Q: What does r2SCAN+rVV10 give for hexafluoroacetylacetone (enol) adsorbed on W(110), with half a layer of O in threefold hollows (2×1) (coverage 0.88 per nm², intact) (remark: not checked against measurements)?
A: The adsorption energy (negative if bound) is -1.69 eV.

Q: What does transition-state theory on rev-vdW-DF2//r2SCAN+rVV10 (no better than guessing on published processes) give for the initial uptake of RuO4 after the inhibitor methanethiol (100 Pa; a full layer wherever it stays) on bare Cu(111) vs. methylated amorphous SiO2 standing in for SiOCH, σ(Si-CH3) = 2.8 nm⁻², σ(OH) = 1.4 nm⁻² (precursor at 10 Pa) (remark: this method missed its lab check on sticking probabilities; first steps on ideal surfaces, not a film's selectivity; one patch of a glass that a learned potential made; the limits are for a further step that takes 1 s or no time; the slab may have a lower form; this approach missed its lab check on selectivity)?
A: The lower limit of log10 of the uptake rate on Cu(111) over that on SiOCH (150 °C) is 11.0 and the upper limit of log10 of the uptake rate on Cu(111) over that on SiOCH (150 °C) is 13.7.

Q: What does r2SCAN ΔSCF on r2SCAN+rVV10 geometries give for a surface O atom (bonded to W; level with the surface's top heavy atom; one of 4 alike) of bare monoclinic WO3(001) (remark: its lab check passed, but had no case like this)?
A: The core-level O 1s binding energy (from the vacuum level, calibrated to one measured line) is 536.99 eV, the core-level O 1s binding-energy shift (relative to the substrate's own line) is 0.05 eV, the initial-state part of the O 1s shift (relative to the substrate's own line) is 0.02 eV and the final-state (screening) part of the O 1s shift (relative to the substrate's own line) is 0.03 eV.

Task: estimate the r2SCAN+rVV10 result for Ce-doped polar orthorhombic Hf0.5Zr0.5O2 (Pca2₁) with Ce on 3.12% of cation sites (stress-free, one quasi-random Zr16Hf15CeO64 cell, lowest unconstrained path found for polarization reversal in 32 formula units).
Answer: volume per cation site (at the transition state) 33.78 Å³ and calculated band gap (at the transition state) 2.62 eV